With HSE06 on r2SCAN geometries, we obtain for a Zn atom (neighbours O at 1.87, 2.00 and 2.01 Å; nearest metal In at 2.86 Å; 2.04 Å from the defect) at an O vacancy with one H 3.3 Å away (charge 0; as H on metal; the missing O was bonded to 4 Zn; the metals nearest to the vacant site are In at 1.8 Å, Zn at 2.0 Å, Zn at 2.1 Å, In at 2.5 Å and Zn at 3.4 Å) in amorphous In-Zn oxide (In:Zn = 1:5) (remark: not checked against measurements; a learned potential made the glass; it may ionize in a larger cell; the isotropic part lacks core polarization; this form is never the stable one in HSE06) an isotropic ⁶⁷Zn hyperfine coupling of 208 MHz, a principal ⁶⁷Zn hyperfine value (smallest in size) of 199 MHz, a principal ⁶⁷Zn hyperfine value (middle in size) of 199 MHz and a principal ⁶⁷Zn hyperfine value (largest in size) of 226 MHz.